Within r²SCAN, monoclinic Ti$_{4}$Co$_{2}$Al$_{5}$ [P2/m] is found to have a length of lattice vector a of 6.811 Å, a unit cell dimension b of 2.948 Å, a lattice constant c of 8.370 Å, a volumetric mass density of 4.402 g/cm3, an average nearest-neighbour interatomic distance of 2.493 Å and an interaxial angle β in the conventional cell of 94.54 deg. The neutral europium vacancy (V$_{Eu}$) in tetragonal EuAu$_{2}$Ge$_{2}$ [I4/mmm] (25-atom cell) was studied in PBEsol+U, where its D(E) averaged from about 0.4 eV below to about 0.4 eV above E$_{F}$ equals 0.397 states/eV per atom, its DOS spin polarization near E$_{F}$ equals 0.89 %, its cell spin magnetic moment equals 28.3 μ_B and its maximum local spin moment equals 6.722 μ_B. Within GGA-PBEsol, a neutral I vacancy (site 2 of 2) in KNa2ScI6 [R3] (30-atom cell, from the pure elements) is found to have a defect formation enthalpy ΔH$_{f}$ of 2.84 eV. Within HISS, a gold atom occupying a ruthenium lattice site (Au$_{Ru}$) in cubic Ba$_{2}$RuIrGa$_{6}$ [Fm$\bar{3}$m] (1 in 4) is found to have a D(E) averaged from about 0.4 eV below to about 0.4 eV above E$_{F}$ of 0.253 states/eV per atom. cubic Ni$_{7}$Sn [Fm$\bar{3}$m] was studied in r²SCAN, where its D(E) averaged from about 0.4 eV below to about 0.4 eV above E$_{F}$ equals 0.964 states/eV per atom, its DOS spin polarization near E$_{F}$ equals -62.73 % and its maximum local spin moment equals 0.891 μ_B. a tetragonal LaSc$_{5}$Zn$_{4}$(110) slab [P4/mmm] (9.4 Å film) was studied in r²SCAN, where its WF equals 3.58 eV. monoclinic Rh$_{4}$Al$_{3}$GaGe$_{2}$ [Cm] was studied in PET-OMat-S (machine-learned potential), where its formation energy per atom equals -0.63 eV atom⁻¹. Within HISS, the (11-20) surface of SrCu2Se2 [P-3m1] (4.1 Å film) (remark: doubtful: it includes the strain energy of another functional's geometry) is found to have a γ$_{surf}$ of 0.39 J/m^2. The neutral gallium vacancy (V$_{Ga}$) in tetragonal Fe$_{3}$Ni$_{4}$Ga [I4/mmm] (32-atom cell, from the pure elements) was studied in r²SCAN, where its defect formation enthalpy ΔH$_{f}$ equals 2.01 eV. a tetragonal Sr$_{2}$AlBiO$_{6}$(100) slab [I4/m] (5.6 Å film) was studied in GGA-PBEsol, where its γ$_{surf}$ equals 0.96 J/m^2. MgYAu2 [P4/mmm] was studied in LAK, where its D(E) averaged from about 0.4 eV below to about 0.4 eV above E$_{F}$ equals 0.458 states/eV per atom. Within OFR2, a tetragonal Ti$_{5}$AuIn$_{4}$(101) slab [P4/mmm] (11.7 Å film) is found to have a D(E) averaged from about 0.2 eV below to about 0.2 eV above E$_{F}$ of 0.987 states/eV per atom.